DFT (PBEsol) gives a sheet of CdTeMoO6 (-3% uniaxial strain in its plane, at right angles to a shortest lattice vector) a calculated smallest direct gap of 3.148 eV. DFT (r2SCAN) predicts that GeSb<sub>2</sub>Se<sub>4</sub> (R-3m) has a density of states within about 0.2 eV of the Fermi energy of 0.345 states/eV per atom. DFT (PBEsol) predicts that MnFe<sub>2</sub>Ni<sub>9</sub> (P4/mmm) has a heat of formation of -0.10 eV atom⁻¹. EAM (force field) predicts that CoCuAg<sub>2</sub> (P4/mmm) has a stiffness matrix element C44 of 65.21 GPa.